Calculated properties

According to r2SCAN+rVV10, Hf₂S₃Te (No. 12) (remark: doubtful: it includes the strain energy of another functional's geometry) has an energy of formation of -1.6 eV/atom.
At the MACE-MPA-0 (machine-learned potential) level, HgSn₂Pb₂S₅ (No. 160) shows an energy of formation of -0.4 eV/atom.